Computed values

the reaction chain-C6* → 2 CCC* on Ni/Si-terminated NiSi(111), chain-C6: a chain of bare carbon atoms; RPBE//rev-vdW-DF2 (remark: not checked against measurements; the surface itself rearranges); ΔE of reaction with adsorbates at infinite separation: -0.55 eV
clean W(110), reaction AlMe2* → AlMe* + Me* (further dissociation; following AlMe3 → AlMe2* + Me*; the grafted Al is bonded to four W of the surface), surface cell area 1.13 nm²; RPBE//r2SCAN+rVV10 (remark: not checked against measurements); reaction energy ΔE: -0.34 eV; ΔEr to the product at the lowest-energy site found: -0.71 eV
reaction Mo((CH3)3CN)* → Mo(CH3C(CH2)(CH3)N)* + H* on Mo(110); optB88-vdW//rev-vdW-DF2 (remark: this method puts whole depositions too far uphill; a bond is so stretched that an adsorbate may be little more than its pieces; a ligand is bound by another atom than usual); ΔE of reaction with adsorbates at infinite separation: -0.08 eV
reaction Cu(hfac)2* → Cu(CF3C(O)CC(CF3)O)(hfac)* + H* on Al-terminated θ-CuAl2(001), hfac: hexafluoroacetylacetonate; optB88-vdW//rev-vdW-DF2 (remark: this method puts whole depositions too far uphill); ΔE of reaction with adsorbates at infinite separation: 0.61 eV